First-principles data

Crystal	Symmetry	Method	Result
C14H11ClN2O4S	P21	r2SCAN + spin-orbit coupling	bandgap (r2SCAN, SOC included) 3.62 eV
Ca2B2O5	P21/c	r2SCAN meta-GGA	number of electrons in occupied 2p states per B atom 1.1; occupied B 2p band center relative to the valence band maximum -4.18 eV; number of electrons in occupied 2p states per O atom 5.1; occupied O 2p band center relative to the valence band maximum -2.42 eV
CaNi$_{4}$In$_{2}$	No. 140	r2SCAN meta-GGA	absorptive part of the interband relative permittivity at 3 eV 10; absorptive part of the interband relative permittivity at 5 eV 5.7
Rb$_{2}$LiAs	No. 63	r2SCAN+rVV10	volume 33.1 Å3/atom
Cu$_{6}$FeSnS$_{8}$	No. 216	r2SCAN meta-GGA	calculated electronic band gap E$_{g}$ with SOC included 0.00 eV
Pu(NO2)3	R3m	r2SCAN+U	magnitude of the Pu spin magnetic moment with spin-orbit coupling 4.35 Bohr magnetons
CoInSn$_{2}$Te	No. 123	r2SCAN+rVV10	EFG V$_{zz}$ (Co) -4.25 ×10²¹ V/m²; EFG asymmetry parameter η at the Co site 0.00; Co quadrupolar coupling constant C$_{Q}$ (absolute value) 43.1 MHz; highest Co NQR frequency 9.25 MHz; EFG V$_{zz}$ (In) -37.1 ×10²¹ V/m²; EFG asymmetry parameter η at the In site 0.00
Ag$_{3}$Cr(PO$_{4}$)$_{2}$	No. 12	r2SCAN+U	mean atoms-in-molecules (AIM) basin volume for Ag 17.7 Å^3; mean atoms-in-molecules (AIM) basin volume for Cr 7.7 Å^3; mean atoms-in-molecules (AIM) basin volume for P 2.7 Å^3; mean atoms-in-molecules (AIM) basin volume for O 12.5 Å^3
KLaSiSe$_{4}$	No. 4	r2SCAN+rVV10	number of electrons in occupied 4p states per Se atom 4.7; occupied Se 4p band center relative to the valence band maximum -1.83 eV
RbKCd$_{2}$P$_{2}$	No. 164	r2SCAN + spin-orbit coupling	bandgap (r2SCAN, SOC included) 0.73 eV
Mg$_{6}$GaSn	No. 123	r2SCAN meta-GGA	formation energy from the elements -0.11 eV atom⁻¹
Ti$_{2}$WB$_{6}$	No. 191	r2SCAN meta-GGA	density of states at the Fermi level 0.27 per eV per atom
SmMn$_{2}$Si$_{2}$	No. 139	r2SCAN meta-GGA	ω$_{p}$ 2.45 eV; RMS Fermi velocity 2.43 ×10⁵ m/s; ρλ 20.5 ×10⁻¹⁶ Ω m²; smallest intraband plasma frequency 2.18 eV; maximum Drude plasma frequency 2.91 eV; best-axis ρλ 14.9 ×10⁻¹⁶ Ω m²
ErAuPb	F-43m	r2SCAN meta-GGA	σ$_{abs}$/V for a small spherical nanoparticle in water at λ = 400–700 nm 12 μm²/μm³; σ$_{abs}$/V for a small spherical nanoparticle in water at λ = 700–1350 nm 2.0 μm²/μm³
Cu$_{3}$GeO$_{4}$	No. 8	r2SCAN meta-GGA	log-log slope of magnetic moment versus volume 0.04; K 81.1 GPa
Sr$_{2}$GaUO$_{6}$	No. 14	r2SCAN+U	number of electrons in occupied 5f states per U atom 2.6; occupied U 5f band center relative to the valence band maximum -1.59 eV; number of electrons in occupied 2p states per O atom 4.9; occupied O 2p band center relative to the valence band maximum -2.91 eV